Computed values

KMn2As2 (I4/mmm) by DFT (PBEsol) (remark: not the ground state; doubtful: it includes the strain energy of another functional's geometry) => formation enthalpy -0.30 eV atom⁻¹
HfSi3C4 (R3m, #160) by r²SCAN+rVV10 (remark: doubtful: it includes the strain energy of another functional's geometry) => formation enthalpy -0.22 eV atom⁻¹
Ru2CaBaO6 (P4/mmm, #123) by MACE-MPA-0 (machine-learned potential) => formation enthalpy -1.84 eV atom⁻¹
GaTlSSe (P3m1, #156) by PBE+D3(BJ) => formation enthalpy -0.37 eV atom⁻¹